Simulation summary

An O atom (neighbours Ga at 1.82 Å (which has 4 O), In at 2.08 Å (4 O), In at 2.18 Å (6 O); 2.75 Å from the defect) at an O vacancy (charge +1; the missing O was bonded to 1 In, 1 Ga and 1 Zn; nearest metals In at 1.8 Å, Zn at 2.1 Å, Ga at 2.8 Å, In at 3.0 Å and Ga at 3.3 Å) in amorphous InGaZnO4 of low density (5.24 g/cm³) was studied in LAK on r²SCAN geometries (remark: not checked against measurements; a learned potential made the glass; this form is never the stable one in HSE06), where its isotropic component of the ¹⁷O hyperfine tensor equals -50.6 MHz, its oxygen-17 principal hyperfine parameter A of smallest magnitude equals -39.1 MHz, its ¹⁷O hyperfine principal value (intermediate in magnitude) equals -39.3 MHz and its ¹⁷O HFC tensor principal value of greatest magnitude equals -73.4 MHz.
A free-standing (100) nanofilm (thickness 0.78 nm) of platinum (Pt) [Fm-3m] (thickness 4 ML, temperature 300 K, current direction [011]) was studied in PBEsol + non-self-consistent spin-orbit coupling (remark: not checked against measurements), where its ballistic conductance per unit width equals 12.0 G₀/nm, its ballistic conductance per unit cross-sectional area equals 1.19 ×10¹⁵ S/m², its ballistic conductance per unit area relative to bulk equals 0.674 and its fraction of bulk conductivity at the same constant scattering time equals 0.460.
Within r²SCAN + T-matrix and Boltzmann transport, Sc on Hf's site in monoclinic HfO2 [P21/c] (charge -1, no free-carrier scattering, averaged over directions) (remark: this method missed its lab check on dopants that give free carriers; the defect's scattering is probably a little low; the host's anharmonic force constants fit less well than usual) is found to have a lattice contribution to the thermal conductivity at room temperature with 1 × 10¹⁷ defects per cm³ of 13.0 W/(m K), a κ_lat(300 K) at a defect concentration of 1×10¹⁸ cm⁻³ of 13.0 W/(m K), a κ_L at room temperature with 1 × 10¹⁹ defects/cm³ of 12.9 W/(m K), a κ_L at room temperature with 1 × 10²⁰ defects/cm³ of 12.2 W/(m K) and a k_L (300 K, defect conc. 1e21 cm⁻³) of 8.93 W/(m K).
Within transition-state theory on r²SCAN+rVV10, the reaction PH2* → PH* + H* (decomposition of an adsorbed fragment; the group's H moves to a surface Si atom that is two bonds from its site, and its P atom bonds to a surface Si atom that is two bonds from its site) at the two atoms of one dimer (Si-PH2 and Ge-H) on otherwise uncovered silicon (001) surface with 2×1 periodicity (surface supercell of 2.36 nm²) (remark: this method missed its lab check on barriers; a bare dimer is flat rather than buckled in some state; a spin crossing wasn't calculated; its electronic state is in doubt) is found to have a common logarithm of the reaction rate constant over the barrier (s⁻¹) at T = 400 °C of 6.2, a common logarithm of the reaction rate constant over the barrier (s⁻¹) at T = 600 °C of 7.7, a common logarithm of the reaction rate constant over the barrier (s⁻¹) at T = 800 °C of 8.7 and a common logarithm of the reaction rate constant over the barrier (s⁻¹) at T = 1000 °C of 9.3.